Simulation summary

r2SCAN+rVV10 gives a free-standing (001) film of 6 cation layers cut from tetragonal (P42/nmc) Hf0.5Zr0.5O2 (indexed on a 3.6 × 3.6 × 5.2 Å cell, Hf and Zr in alternate planes, with 1 × (O added as a peroxide) on each face per 26 Å² cell) (remark: not checked against measurements; it may have no barrier to the lower form; only metastable) a surface energy per unit area (mean of both faces, relative to the crystal and free O2 at 0 K) of 1.66 J/m^2, an E<sub>rel</sub> w.r.t. monoclinic P21/c bulk and O<sub>2</sub>(g) at 0 K of 536.6 meV per cation, a ΔE above the lowest-energy configuration found for the same film of 13 meV per cation and an absolute electrostatic potential energy difference between the vacuum regions on either side of the slab of 0.00 eV.
r2SCAN on r2SCAN+rVV10 geometries predicts that a slab model of the antipolar orthorhombic Pbca HfO<sub>2</sub> (010) surface (free-standing, 6 cation layers) (indexed on a 10.0 × 5.2 × 5.0 Å cell, at +3% biaxial strain, bare) (remark: not checked against measurements; it may have no barrier to the lower form; only metastable) has a surface energy per unit area (mean of both faces, relative to the equally strained crystal) of 1.58 J/m^2, an energy difference ΔE relative to the undeformed monoclinic (P21/c) bulk crystal of 550.0 meV per cation and an absolute electrostatic potential energy difference between the vacuum regions on either side of the slab of 0.00 eV.
PBEsol on r2SCAN+rVV10 geometries gives a slab model of the antipolar orthorhombic Pbca ZrO<sub>2</sub> (100) surface (free-standing, 6 cation layers) (indexed on a 10.1 × 5.3 × 5.1 Å cell, at -3% biaxial strain, bare) (remark: not checked against measurements; it may have no barrier to the lower form; only metastable) a surface energy per unit area (mean of both faces, relative to the equally strained crystal) of 1.83 J/m^2, an energy difference ΔE relative to the undeformed monoclinic (P21/c) bulk crystal of 583.6 meV per cation and an absolute electrostatic potential energy difference between the vacuum regions on either side of the slab of 0.03 eV.
one-shot HSE06 on r2SCAN+rVV10 orbitals and geometries predicts that a free-standing (110) film of 12 cation layers cut from anatase (I41/amd) TiO2 (with 1 HF taken up on each face per 25 Å² cell) (remark: not checked against measurements) has a surface energy per unit area (mean of both faces, relative to the crystal and free HF at 0 K) of 0.05 J/m^2 and an adsorption energy per HF relative to the bare film (negative if favorable) of -1.857 eV.